r²SCAN gives BaCaS2Se2Sr2 (No. 10) a mean separation ⟨d⟩ between selenium and its 6 closest neighbors of 3.098 Å and a mean separation ⟨d⟩ between sulfur and its 6 closest neighbors of 3.097 Å. r²SCAN gives Ge3SSe2Y6 (No. 12) a mean separation ⟨d⟩ between selenium and its 6 closest neighbors of 2.969 Å and a mean separation ⟨d⟩ between sulfur and its 6 closest neighbors of 2.927 Å.